Calculated properties

Crystal	Space group	System	Theory	Remark	γ_surf [J/m2]
Sc3Sb2S	P-3m1	(11-20) surface, 3.9 Å film	PET-OMAD-S (machine-learned potential)	-	0.94
TaV5W4 (101) surface	P4/mmm, No. 123	9.0 Å thick film	PET-MAD-S 1.6 (machine-learned potential)	-	3.55
lanthanum platinum bismuthide (11-20) surface	P6_3mc, No. 186	9.4 Å thick film	r2SCAN	-	0.84
FeCu8 (100) surface	I4/mmm, No. 139	7.6 Å thick film	optB88-vdW	not the ground state; doubtful: it includes the strain energy of another functional's geometry	2.10
Pt4Cu3Al3 (11-20) surface	P3m1, No. 156	8.3 Å thick film	HSE06	doubtful: it includes the strain energy of another functional's geometry	1.31
Pt4Ni3Ga (100) surface	I4/mmm, No. 139	7.7 Å thick film	PBEsol	-	2.25
ScHfAu4 (010) surface	C2/m, No. 12	3.5 Å thick film	PET-OMat-S (machine-learned potential)	-	1.41
Ca4PtAu	P4/mmm	(101) surface, 16.2 Å film	r2SCAN+D3(BJ)	-	0.62